First-principles data

crystal; case; theory; Ir–C interatomic distance for the bond that reacts in the first reactant [Å]; Mayer bond order in reactant 1 of the Ir–C bond involved in the reaction; Hirshfeld stockholder charge of the first reactant's iridium atom [e]; length of the hydrogen–silicon bond that reacts in the second reactant [Å]; Mayer bond order of the reacting H-Si bond in the second reactant
gas-phase silylation Ir(EtCp)(CO)2 + SiH4 → Ir(SiH3)(CO)2 + EtCpH; EtCpH: 1-ethylcyclopentadiene; ωB97X-D3(BJ); 2.23; 1.79; 0.04; 1.48; 0.96